With hybrid DFT (HSE06), we obtain for Bi1 Cd1 P1 Sr2 (space group P2₁/m, no. 11) a calculated band gap of 0.54 eV.

With DFT (PBEsol), we obtain for double perovskite Ba₂CoMoO₆ a calculated band gap of 0.00 eV.

With CAM-B3LYP, we obtain for Fe1 La1 O6 Pb1 Sn1 (space group Pc, no. 7) (remark: not the ground state) a calculated band gap of 5.73 eV.

Calculations on ordered YSc₀.₅In₀.₅N₂ (space group Cmmm, no. 65) with hybrid DFT (HSE06) yield a calculated band gap of 1.91 eV.